Calculated properties

scheelite-type calcium wolframate; Boltzmann equation in r²SCAN; off-diagonal fraction κ_OD/κ_L at 300 K (BTE, r2SCAN) 12.76 %; r2SCAN anisotropy ratio (max/min) of the lattice thermal conductivity κ_L at 300 K 1.11; lattice thermal conductivity along the least conductive direction at 300 K (r2SCAN) 2.64 W m⁻¹ K⁻¹; r2SCAN average phonon linewidth-to-frequency ratio at 300 K 2.7 %; lattice thermal conductivity (κ_xx + κ_yy + κ_zz)/3 at 300 K (r2SCAN, BTE) 2.83 W m⁻¹ K⁻¹; vs expt.: thermal conductivity = 4.6 W/(m K) (single crystal)
CaB2C2 in I4/mcm; Boltzmann equation in r²SCAN; off-diagonal fraction κ_OD/κ_L at 300 K (BTE, r2SCAN) 1.06 %; lattice thermal conductivity anisotropy ratio κ_max/κ_min at 300 K (BTE, r2SCAN) 3.12; lattice thermal conductivity along the least conductive direction at 300 K (BTE, r2SCAN) 14.39 W m⁻¹ K⁻¹; ⟨Γ/ω⟩ (phonon BTE, r2SCAN, 300 K) 0.51 %; lattice thermal conductivity (κ_xx + κ_yy + κ_zz)/3 at 300 K (r2SCAN, BTE) 34.74 W m⁻¹ K⁻¹; direction-averaged κ_L (r2SCAN, 300 K, 20 nm grains) 14.58 W m⁻¹ K⁻¹
Mg2AsN3 in Cmc21, No. 36; Boltzmann equation in r²SCAN; off-diagonal fraction κ_OD/κ_L at 300 K (BTE, r2SCAN) 0.59 %; lattice thermal conductivity anisotropy ratio κ_max/κ_min at 300 K (BTE, r2SCAN) 1.27; lattice thermal conductivity along the least conductive direction at 300 K (BTE, r2SCAN) 39.84 W m⁻¹ K⁻¹; ⟨Γ/ω⟩ (phonon BTE, r2SCAN, 300 K) 0.60 %; average lattice thermal conductivity at 300 K (r2SCAN) 44.4 W m⁻¹ K⁻¹
strontium diazide in Fddd, No. 70; Boltzmann equation in r²SCAN; off-diagonal fraction κ_OD/κ_L at 300 K (BTE, r2SCAN) 25.10 %; lattice thermal conductivity anisotropy ratio κ_max/κ_min at 300 K (BTE, r2SCAN) 1.51; lattice thermal conductivity along the least conductive direction at 300 K (BTE, r2SCAN) 1.24 W m⁻¹ K⁻¹; ⟨Γ/ω⟩ (phonon BTE, r2SCAN, 300 K) 7.72 %; average lattice thermal conductivity at 300 K (r2SCAN) 1.57 W m⁻¹ K⁻¹
Th2N2S in P-3m1; Boltzmann equation in r²SCAN; off-diagonal fraction κ_OD/κ_L at 300 K (BTE, r2SCAN) 0.00 %; lattice thermal conductivity anisotropy ratio κ_max/κ_min at 300 K (BTE, r2SCAN) 1.93; lattice thermal conductivity along the least conductive direction at 300 K (BTE, r2SCAN) 10.51 W m⁻¹ K⁻¹; r2SCAN average phonon linewidth-to-frequency ratio at 300 K 0.8 %; average lattice thermal conductivity at 300 K (r2SCAN) 17.02 W m⁻¹ K⁻¹
Cu2HgSiS4 in Pmn21; Boltzmann equation in r²SCAN; off-diagonal fraction κ_OD/κ_L at 300 K (BTE, r2SCAN) 10.00 %; ⟨Γ/ω⟩ (phonon BTE, r2SCAN, 300 K) 4.10 %; average lattice thermal conductivity at 300 K (r2SCAN) 1.41 W m⁻¹ K⁻¹
Ga5As3Te3 in Pmm2; Boltzmann equation in r²SCAN+rVV10; off-diagonal fraction κ_OD/κ_L at 300 K (BTE, r2SCAN) 0.97 %; ⟨Γ/ω⟩ (phonon BTE, r2SCAN, 300 K) 0.72 %
K2SnSe3 in P-1, No. 2; Boltzmann equation in r²SCAN+rVV10; off-diagonal fraction κ_OD/κ_L at 300 K (BTE, r2SCAN) 19.59 %; lattice thermal conductivity anisotropy ratio κ_max/κ_min at 300 K (BTE, r2SCAN) 1.71; lattice thermal conductivity along the least conductive direction at 300 K (BTE, r2SCAN) 0.47 W m⁻¹ K⁻¹; ⟨Γ/ω⟩ (phonon BTE, r2SCAN, 300 K) 4.99 %; lattice thermal conductivity (κ_xx + κ_yy + κ_zz)/3 at 300 K (r2SCAN, BTE) 0.62 W m⁻¹ K⁻¹